Task: estimate the HSEsol result for bismuth replacing hafnium in a sheet of HfSSe (14.3% Bi-doped) (remark: doubtful: the k-mesh, or the interpolation on it, may be too coarse).
Answer: workfunction 6.64 eV

Q: What does r2SCAN+D3(BJ)-ATM give for the (11-20) facet of SnGe4Si (P3m1) (d_slab = 8.3 Å, hydrogen termination)?
A: The electron affinity (EA) is 3.27 eV.

Q: What does r2SCAN give for HfSc3N4 (Pm-3m)?
A: The Hill shear modulus is 185.2 GPa, the VRH-averaged elastic modulus E is 439.8 GPa, the highest zone-center phonon frequency of the computed cell is 549.1 cm-1, the ΔH_mix relative to HfN (Fm-3m) and ScN (Fm-3m) is -75.13 meV/atom, the Poisson's ratio (Hill) is 0.187 and the longitudinal sound velocity v_l (polycrystalline) is 8.446 km s⁻¹.

Task: estimate the HSE06 result for an ultrathin sheet of SnSSe (Pmn2_1) (N = 2 layers).
Answer: ionization potential 6.66 eV

Q: What does PBE+U+D3(BJ) give for the (1 1 0) facet of Cu4OS (P-43m) (9.6 Å thick film) (remark: doubtful: it includes the strain energy of another functional's geometry)?
A: The surface energy is 0.68 J m-2.

Q: What does BLYP give for silver replacing platinum in HfPtSi (Pnma) (1/8 substitution) (remark: doubtful: it includes the strain energy of another functional's geometry)?
A: The ΔE_sub is 2.33 eV.

Task: estimate the SCAN result for the (010) surface of Ge4Si3C (Cm) (5.6 Å film) (remark: doubtful: the cells may differ in a second way, such as a distortion that only some of them made, so their differences needn't come from the stated change).
Answer: calculated electronic band gap 0.00 eV

Q: What does r2SCAN give for an ultrathin sheet of AlB3P4 (C2/m) (1 layer thick)?
A: The electron affinity (EA) is 4.87 eV.